Calculated properties

Rh2CuV in Fm-3m
functional: r2SCAN meta-GGA
remark: without LO-TO splitting
maximum zone-center phonon frequency (no LO-TO splitting): 233 cm⁻¹

Zr$_2$TiNi in P4/mmm, No. 123
functional: DFT (PBEsol)
remark: without LO-TO splitting
maximum zone-center phonon frequency (no LO-TO splitting): 250 cm⁻¹